Computed values

Nb4H3Se2S6 (space group P-6m2, hexagonal) by DFT-HSE06 -> computed band-gap energy 0.23 eV
CuSnF6 (space group P-1) by DFT-r2SCAN -> magnitude of the Cu spin magnetic moment with spin-orbit coupling 0.80 μB
CuInCrS4 (space group Imma, orthorhombic) by DFT-r2SCAN -> normalized first moment of the occupied Cr 3d projected density of states about EF -2.11 eV, per-atom electron population of the occupied S(3p) states 4.7, normalized first moment of the occupied S 3p projected density of states about EF -2.88 eV
BaLa2Co3O9 (space group Cm, monoclinic) by DFT-HSE06 -> maximum magnitude of the atomic-sphere moment μ(Co) 2.93 μB, maximum magnitude of the atomic-sphere moment μ(O) 0.14 μB